Calculated properties

[transition-state theory on HSE06-D3(BJ)//r²SCAN+rVV10 with a ωB97M-V cluster correction] (101)-oriented alpha-cristobalite SiO2 with a silanol number of 4.9 OH/nm2 (all single silanols), reaction O-H* + BCl3 + H2O → O-BCl2* + HCl + H2O (first ligand exchange), A_cell = 1.63 nm² (remark: r2SCAN+rVV10 missed its lab check on barriers; the products lie above the transition state): log10 k (s⁻¹) from an intermediate, T = 100 °C = 7.3, log10 k (s⁻¹) from an intermediate, T = 200 °C = 8.8, log10 k (s⁻¹) from an intermediate, T = 300 °C = 9.7, log10 k (s⁻¹) from an intermediate, T = 400 °C = 10.4
[HSE06] wurtzite BeO (P63mc), diffusion of interstitial boron, path: the lowest for long-range travel, charge +3 (remark: depends on the cell's size; not checked against measurements): lowest eigenvalue of the saddle-point elastic dipole tensor relative to the orientation-averaged ground state (positive for lattice expansion) = 7.4 eV, intermediate principal value of the saddle-point elastic dipole tensor relative to the orientation-averaged ground state (positive = expansive) = 10.8 eV, largest principal value of the saddle-point elastic dipole tensor relative to the orientationally averaged ground-state dipole tensor (positive for lattice expansion) = 13.5 eV
[r2SCAN] Y substituted at the Ta position in non-crystalline Ta50Si20N30, averaged over sites (remark: not checked against measurements; a learned potential made the glass): substitutional formation energy referenced to bulk Y and bulk Ta = -0.19 eV
[HSE06 on r²SCAN geometries] amorphous multicomponent oxide with In, Ga and Zn cations in a mole ratio of 2:1:1, O atom (bonded to 2 Ga and 1 Zn; 2.93 Å from the defect) at an O vacancy with one H 2.3 Å away (charge -1; as H on metal; the missing O was bonded to 1 In, 1 Ga and 1 Zn; the metals nearest to the vacant site are Ga at 1.6 Å, In at 1.8 Å, Zn at 2.6 Å, Zn at 2.9 Å and Ga at 3.4 Å) (remark: such values missed their lab check; a learned potential made the glass; metals trap two of the electrons, and in HSE06 such forms are almost never as stable as charge +1): ¹⁷O quadrupolar coupling constant C_Q = 5.02 MHz
[HSE06] ordered Hf0.5Zr0.5O2 (Pc), aluminum on the hafnium site adjacent to fluorine on the oxygen site, polar orthorhombic phase, Hf and Zr in alternate (001) planes, charge +1, spin 1/2, on the O site with 2 Hf and 1 Zr at a mean 2.11 Å, about C1 symmetry, nucleus: Zr with 7 O at 2.02 to 2.43 Å, 2.43 Å from the atom with the most spin (remark: a lower, rearranged state exists; the isotropic part lacks core polarization): ⁹¹Zr anisotropic hyperfine coupling constant b (A∥ = a + 2b) = 0.37 MHz
[r2SCAN] interstitial F in a stack of amorphous ZrO2 between TiN(001) electrodes with 5.2 more O per nm², 2.4 Å from the electrode's outer plane at interface 1, 8.6×10¹³ per cm² (remark: one site in one model; only metastable here): number of electrons transferred from the defect to the electrode (Bader) = -0.41, d(F–Zr), shortest bond of the F atom = 1.920 Å, charge state of the F atom by Bader charge partitioning = -0.74 e
[rev-vdW-DF2] CHC-precovered Rh(111) (4.0 CHC per nm²) with adsorbed H2, slab cell with a surface area of 1.01 nm² (remark: the surface itself rearranges; an adsorbed state may be short-lived): Bader charge on the adsorbate (net) = 0.02 e, Δφ on adsorption = -0.10 eV, highest harmonic vibrational frequency of the adsorbate = 2415 cm^-1
[rev-vdW-DF2] adsorbate-free rutile-type SnO2(110), ordered monolayer of the sulfonic acid C6H6O3S (R-SO3H → RSO3* + H*, R = phenyl, H* on a surface anion), packing density 2.33 molecules/nm², 1 per supercell (remark: this kind of calculation missed its lab check; sensitive to the slab's thickness; such tilts were far too large): polar angle of the tail axis measured from the substrate normal = 60 deg
[PBEsol on r²SCAN geometries] an extra Si atom in amorphous Ta4N5, relaxed from the largest voids, mean over sites (remark: the same calculation in r2SCAN missed its lab check; a learned potential made the glass; single hops understate the barrier to diffusion): lowest single-hop migration barrier = 0.92 eV
[ωB97M-V/C-PCM//B3LYP-D4] the aqueous cleavage of the W-O bond of WO2(OH)-OWO2OH (a cluster model of WO3) by HF2⁻ with NH4⁺, 3 further explicit waters, etchant at 1 mol/L, its parts already together, a path on which the metal first binds the new group (remark: this method missed its lab check; in ωB97M-V/SMD it lies below a neighboring minimum, so is no barrier from that side; includes the metal's uptake of water; the metal may hold too few waters; forms with a further bridge, which can be much lower, were left out): free energy of TS1 (W–F formation with H transfer) relative to the isolated reactants at 25 °C = -76.3 kJ mol⁻¹
[r2SCAN] amorphous form of In2O3, O atom (bonded to 4 In at 2.11 to 2.18 Å), defect-free, melt-quenched sample 5 (remark: such values missed their lab check; a learned potential made the glass): ¹⁷O quadrupolar coupling constant C_Q = -1.13 MHz, quadrupolar asymmetry = 0.69
[RPBE//rev-vdW-DF2] reaction Ni(tmeda)Cl2* → NiCl2* + tmeda* on Ni(111), tmeda: tetramethylethylenediamine (remark: may be bound too weakly, as this method favours another spin; the barrier may be far too high, as the path may not begin at the reactant's lowest pose; it probably has a faster way to split; only an estimate, as no saddle converged): ETS − EIS, with the adsorbed reactant as initial state = 0.57 eV, Ea,app (from the gas-phase reactant) = 0.38 eV